DFT results

According to r2SCAN+rVV10, ordered MoS0.5Te1.25Se0.25 in Pm, #6 has a D_calc of 6.944 g/cm^3, a mean NN distance of 2.546 Å, a length of lattice vector a of 5.885 Å, a unit-cell edge length b of 3.413 Å, a c of 13.87 Å and a lattice parameter β (conventional cell) of 91.51 deg.
At the r²SCAN level, Sr3RuSb2O6 in P-3m1 shows a D_calc of 6.301 g/cm^3, a mean NN distance of 2.193 Å, a length of lattice vector a of 5.657 Å, a c of 6.690 Å and an avg. distance from Sr to its 6 NNs of 2.719 Å.
At the HSE06 level, Pb4Mg2Ge2SeS7 in Fmm2 shows a D_calc of 5.972 g/cm^3, a mean NN distance of 2.707 Å, a length of lattice vector a of 7.886 Å, a unit-cell edge length b of 11.47 Å, a c of 16.30 Å and an avg. distance from S to its 6 NNs of 2.851 Å.
According to r²SCAN, Nb2 Ta9 V3 in P1, #1 has a D_calc of 13.66 g/cm^3, a mean NN distance of 2.751 Å, a length of lattice vector a of 5.626 Å, a unit-cell edge length b of 7.238 Å, a c of 7.260 Å and an avg. distance from Ta to its 8 NNs of 2.819 Å.
At the r²SCAN level, TaNb2WMo4 in P2/m shows a D_calc of 11.81 g/cm^3, a mean NN distance of 2.746 Å, a length of lattice vector a of 2.788 Å, a unit-cell edge length b of 8.987 Å, a c of 5.322 Å and a lattice parameter β (conventional cell) of 99.67 deg.
At the r²SCAN level, Bi1 Ru8 Sb1 Y6 in P2/m, #10 shows a D_calc of 9.218 g/cm^3, a mean NN distance of 2.809 Å, a length of lattice vector a of 8.184 Å, a unit-cell edge length b of 4.748 Å, a c of 8.229 Å and a lattice parameter β (conventional cell) of 109.5 deg.
At the PBEsol level, ordered MnNi5Al0.5Ga1.5 in Amm2, #38 shows a D_calc of 8.553 g/cm^3, a mean NN distance of 2.464 Å, a length of lattice vector a of 5.249 Å, a unit-cell edge length b of 5.250 Å, a c of 13.14 Å and an avg. distance from Ga to its 12 NNs of 2.521 Å.
At the r²SCAN level, ordered Sr0.5Ca1.5RuGa in Cm, #8 shows a D_calc of 3.833 g/cm^3, a mean NN distance of 2.780 Å, a length of lattice vector a of 14.65 Å, a unit-cell edge length b of 8.467 Å, a c of 9.056 Å and a lattice parameter β (conventional cell) of 122.1 deg.
At the PBEsol level, Ga1 Gd1 Pd2 Si2 in Cmmm, #65 shows a D_calc of 8.381 g/cm^3, a mean NN distance of 2.620 Å, a length of lattice vector a of 5.215 Å, a unit-cell edge length b of 9.222 Å, a c of 4.087 Å and an avg. distance from Ga to its 8 NNs of 2.619 Å.
According to HSE06, KNaPtAs2 in Cmcm has a D_calc of 5.390 g/cm^3, a mean NN distance of 2.747 Å, a length of lattice vector a of 6.482 Å, a unit-cell edge length b of 12.53 Å, a c of 6.173 Å and an avg. distance from Pt to its 4 NNs of 2.497 Å.
According to r²SCAN, As1 Ba3 P1 S8 in P3m1, #156 has a D_calc of 3.737 g/cm^3, a mean NN distance of 2.335 Å, a length of lattice vector a of 6.730 Å, a c of 8.770 Å, an avg. distance from P to its 4 NNs of 2.036 Å and an avg. distance from As to its 4 NNs of 2.149 Å.
At the PBEsol level, Al1 Na1 O6 Sn2 in R3, #146 shows a D_calc of 5.641 g/cm^3, a mean NN distance of 1.981 Å, a length of lattice vector a of 5.257 Å, a c of 14.15 Å and an avg. distance from Sn to its 6 NNs of 2.093 Å.
According to r²SCAN, Ga1 In1 Pd9 Ta1 in I4/mmm, #139 has a D_calc of 12.01 g/cm^3, a mean NN distance of 2.750 Å, a length of lattice vector a of 5.581 Å, a c of 23.50 Å, an avg. distance from Ga to its 12 NNs of 2.771 Å and an avg. distance from In to its 12 NNs of 2.799 Å.
At the r²SCAN level, C4 Nb1 W3 in Fmm2, #42 shows a D_calc of 13.46 g/cm^3, a mean NN distance of 2.188 Å, a length of lattice vector a of 5.699 Å, a unit-cell edge length b of 5.890 Å, a c of 10.18 Å and an avg. distance from W to its 6 NNs of 2.210 Å.
At the r²SCAN level, Au6 Cu3 Mg5 in Amm2, #38 shows a D_calc of 10.71 g/cm^3, a mean NN distance of 2.695 Å, a length of lattice vector a of 4.823 Å, a unit-cell edge length b of 4.820 Å, a c of 19.92 Å and an avg. distance from Mg to its 10 NNs of 2.818 Å.
According to PBEsol, Ag7AuGa2Sb in Cm has a D_calc of 10.63 g/cm^3, a mean NN distance of 2.781 Å, a length of lattice vector a of 14.65 Å, a unit-cell edge length b of 4.068 Å, a c of 6.647 Å and a lattice parameter β (conventional cell) of 106.9 deg.
According to r²SCAN, HfZr3P3O in Immm has a D_calc of 6.951 g/cm^3, a mean NN distance of 2.499 Å, a length of lattice vector a of 7.226 Å, a unit-cell edge length b of 7.245 Å, a c of 10.24 Å and an avg. distance from Zr to its 6 NNs of 2.561 Å.
According to r2SCAN+D3(BJ), Pt1 S1 Se1 in P3m1, #156 has a D_calc of 8.626 g/cm^3, a mean NN distance of 2.441 Å, an avg. distance from S to its 3 NNs of 2.419 Å and an avg. distance from Se to its 3 NNs of 2.484 Å.
According to HSE06, Ge3 Ni1 Pt2 Ti1 Zr2 in Imm2, #44 has a D_calc of 9.262 g/cm^3, a mean NN distance of 2.520 Å, a length of lattice vector a of 4.238 Å, a unit-cell edge length b of 12.61 Å, a c of 6.018 Å and an avg. distance from Ti to its 10 NNs of 2.787 Å.
At the r²SCAN level, ordered Hf0.5Zr0.5MoO5 in P-1, #2 shows a D_calc of 4.512 g/cm^3, a mean NN distance of 1.827 Å, a length of lattice vector a of 5.771 Å, a unit-cell edge length b of 5.815 Å, a c of 7.793 Å and an avg. distance from Zr to its 6 NNs of 2.108 Å.
According to r²SCAN, InGa3Al2N4P2 in C2 has a D_calc of 4.723 g/cm^3, a mean NN distance of 2.045 Å, a length of lattice vector a of 4.908 Å, a unit-cell edge length b of 14.48 Å, a c of 4.908 Å and a lattice parameter β (conventional cell) of 90.42 deg.
At the r²SCAN level, Sc2AlIn3Te8 in C2/m shows a D_calc of 5.362 g/cm^3, a mean NN distance of 2.872 Å, a length of lattice vector a of 14.93 Å, a unit-cell edge length b of 8.627 Å, a c of 8.585 Å and a lattice parameter β (conventional cell) of 123.9 deg.
According to PBEsol, Pu4Sb3P in Pm-3m has a D_calc of 10.38 g/cm^3, a mean NN distance of 3.017 Å, a length of lattice vector a of 6.033 Å, an avg. distance from Sb to its 6 NNs of 3.017 Å and an avg. distance from P to its 6 NNs of 3.017 Å.
At the rVV10 level, Ag2CuAlSn in Fmm2 shows a D_calc of 7.371 g/cm^3, a mean NN distance of 2.787 Å, a length of lattice vector a of 4.165 Å, a unit-cell edge length b of 12.65 Å, a c of 21.80 Å and an avg. distance from Sn to its 8 NNs of 3.136 Å.